First-principles data

CuZrP2 (space group P4/nmm), at 1.5 GPa | DFT-LDA | DOS within ~0.2 eV of EF 0.325 states/eV per atom
orthorhombic YGa (space group #63) | GGA-PBEsol | DOS within ~0.2 eV of EF 0.875 states/eV per atom | ⟨vF⟩ 2.909 10⁵ m/s | Hill shear modulus 45.51 GPa | Hill-averaged Young's modulus 113.2 GPa | Poisson's ratio from the Hill-averaged bulk and shear moduli 0.243 | longitudinal sound speed in the polycrystalline material 4.856 km/s